| Crystal | Space group | Theory | Formation energy [eV/atom] |
|---|---|---|---|
| Sr2Zn5Ga3 | P4mm | DFT (r2SCAN) | -0.37 |